DFT results

r2SCAN gives TaVCN (#157) a lattice parameter along the a axis of 5.035 Å, a unit cell dimension c of 5.512 Å, a mass per unit volume of 10.62 g/cc, an average nearest-neighbor distance of 2.142 Å, a minimum first-shell distance around V of 2.110 Å and a longest V bond length in the first coordination shell of 2.137 Å.

GLLB-SC predicts that an isolated sheet of Hf2SnS3Se3 has an orientationally averaged effective hole mass (harmonic average) of 0.283 m_0.

SevenNet-l3i5 (machine-learned potential) predicts that MgCuSnGeO6 (#146) has a lowest zone-center optical phonon frequency (negative if imaginary) of 126.3 cm^-1.

WC gives Ca2TiMoO6 (P4/mmm) a D(E_F) of 0.235 states/eV per atom.